Task: estimate the DFT (r2SCAN) result for an O atom (bonded to 3 In and 1 Ga; 2.82 Å from the defect) at an O vacancy (charge +2; the missing O was bonded to 1 In and 2 Ga; nearest metals Ga at 2.6 Å, In at 2.7 Å, In at 2.9 Å, Ga at 2.9 Å and Ga at 3.5 Å) in amorphous In-Ga oxide (In:Ga = 2:1) (remark: such values missed their lab check; a learned potential made the glass; includes a lasting rearrangement of the glass).
Answer: ¹⁷O quadrupole coupling constant (C_Q) 3.55 MHz and asymmetry ηQ of the quadrupole coupling tensor 0.60

Task: estimate the HSE06 on r2SCAN geometries result for an O atom (bonded to 3 In and 1 Ga; 3.56 Å from the defect) at an O vacancy holding two H (charge +2; as one H on metal and a hydroxyl; the missing O was bonded to 3 In and 1 Ga; nearest metals Ga at 2.0 Å, In at 2.1 Å, In at 2.2 Å, In at 2.4 Å and In at 3.6 Å) in amorphous In-Ga oxide (In:Ga = 3:1) (remark: such values missed their lab check; a learned potential made the glass).
Answer: ¹⁷O quadrupole coupling constant (C_Q) -2.37 MHz

Task: estimate the LAK on r2SCAN geometries result for an O atom (bonded to 3 Ga; 2.47 Å from the defect) at an O vacancy (charge 0; the missing O was bonded to 2 Ga and 2 Zn; nearest metals Zn at 1.6 Å, Zn at 1.6 Å, Ga at 1.9 Å, Ga at 2.5 Å and Ga at 3.5 Å) in amorphous Ga-Zn oxide (Ga:Zn = 2:1) (remark: such values missed their lab check; a learned potential made the glass).
Answer: ¹⁷O quadrupole coupling constant (C_Q) 3.91 MHz

Q: What does HSE06 on r2SCAN geometries give for an O atom (bonded to 1 In and 2 Ga; 3.06 Å from the defect) at an O vacancy (charge +2; the missing O was bonded to 2 Ga and 1 Zn; nearest metals Ga at 2.0 Å, Zn at 2.1 Å, Zn at 2.7 Å, Ga at 3.2 Å and Ga at 3.2 Å) in non-crystalline In–Ga–Zn oxide with [In]:[Ga]:[Zn] = 2:3:1 (remark: such values missed their lab check; a learned potential made the glass; includes a lasting rearrangement of the glass)?
A: The ¹⁷O quadrupole coupling constant (C_Q) is -4.32 MHz.

Task: estimate the LAK on r2SCAN geometries result for an O atom (bonded to 2 In, 1 Ga and 1 Zn; 2.67 Å from the defect) at an O vacancy with one H 4.1 Å away (charge +1; as H on metal; the missing O was bonded to 2 Ga and 1 Zn; the metals nearest to the vacant site are Zn at 2.0 Å, Ga at 2.5 Å, Ga at 3.3 Å, In at 3.6 Å and In at 3.7 Å) in InGaZnO4 (amorphous, low density, 4.75 g/cm³) (remark: such values missed their lab check; a learned potential made the glass; includes a lasting rearrangement of the glass).
Answer: ¹⁷O quadrupole coupling constant (C_Q) -3.06 MHz

Q: What does LAK on r2SCAN geometries give for an O atom (bonded to 2 Ga and 1 Zn; to 3 Ga and 1 Zn without the defect; 2.33 Å from the defect) at an O vacancy with one H 3.9 Å away (charge -1; as H on metal; the missing O was bonded to 2 Ga and 2 Zn; the metals nearest to the vacant site are Ga at 1.4 Å, Ga at 1.7 Å, Ga at 2.1 Å, Ga at 3.0 Å and Ga at 3.6 Å) in amorphous Ga-Zn oxide (Ga:Zn = 5:1) (remark: such values missed their lab check; a learned potential made the glass; metals trap two of the electrons)?
A: The ¹⁷O quadrupole coupling constant (C_Q) is 4.92 MHz.

Q: What does DFT (r2SCAN) give for an O atom (bonded to 1 In and 3 Ga; to 1 In and 2 Ga without the defect; 2.75 Å from the defect) at an O vacancy holding one H (charge -1; as H on metal; the missing O was bonded to 3 In and 1 Ga; nearest metals Ga at 1.8 Å, In at 2.2 Å, In at 2.4 Å, In at 2.7 Å and Ga at 2.8 Å) in amorphous In-Ga-O with In:Ga = 1:2 (remark: such values missed their lab check; a learned potential made the glass; metals trap two of the electrons, and in HSE06 such forms are almost never as stable as charge +1; includes a lasting rearrangement of the glass)?
A: The ¹⁷O quadrupole coupling constant (C_Q) is 2.57 MHz and the asymmetry ηQ of the quadrupole coupling tensor is 0.29.

Task: estimate the DFT (r2SCAN) result for an O atom (bonded to 2 In and 1 Ga; 1.71 Å from the defect) at interstitial H (charge -1; as a hydroxyl; nearest metals In at 2.5 Å, In at 2.6 Å, Ga at 2.6 Å, In at 2.6 Å and In at 2.8 Å) in amorphous In-Ga-Zn oxide (In:Ga:Zn = 3:2:1) (remark: such values missed their lab check; a learned potential made the glass; it may ionize in a larger cell; metals trap two of the electrons, and in HSE06 such forms are almost never as stable as charge +1).
Answer: ¹⁷O quadrupole coupling constant (C_Q) 4.75 MHz and asymmetry ηQ of the quadrupole coupling tensor 0.11

Task: estimate the LAK on r2SCAN geometries result for an O atom (bonded to 4 Zn; 2.55 Å from the defect) at an O vacancy with one H 2.7 Å away (charge -1; as H on metal; the missing O was bonded to 4 Zn; the metals nearest to the vacant site are Zn at 1.6 Å, Zn at 1.7 Å, Zn at 1.7 Å, Zn at 2.8 Å and Zn at 3.1 Å) in amorphous In-Zn-O with In:Zn = 1:5 (remark: such values missed their lab check; a learned potential made the glass; metals trap two of the electrons, and in HSE06 such forms are almost never as stable as charge +1).
Answer: ¹⁷O quadrupole coupling constant (C_Q) 2.28 MHz

Task: estimate the LAK on r2SCAN geometries result for an O atom (bonded to 4 Zn at 1.93 to 2.17 Å) in amorphous In-Zn-O with In:Zn = 1:2 (non-defective cell, melt-quench realization 3) (remark: such values missed their lab check; a learned potential made the glass).
Answer: ¹⁷O quadrupole coupling constant (C_Q) -2.42 MHz

Task: estimate the r2SCAN with semicore states result for an O atom (bonded to 3 Ga at 1.85 to 2.05 Å) in amorphous In-Ga-O with In:Ga = 1:5 (non-defective cell, melt-quench realization 3) (remark: such values missed their lab check; a learned potential made the glass).
Answer: ¹⁷O quadrupole coupling constant (C_Q) 4.48 MHz

Task: estimate the r2SCAN with semicore states result for an O atom (bonded to 2 Ga and 1 Zn at 1.84 to 1.98 Å) in non-crystalline In–Ga–Zn oxide with [In]:[Ga]:[Zn] = 2:1:2 (non-defective cell, melt-quench realization 7) (remark: such values missed their lab check; a learned potential made the glass).
Answer: ¹⁷O quadrupole coupling constant (C_Q) 3.99 MHz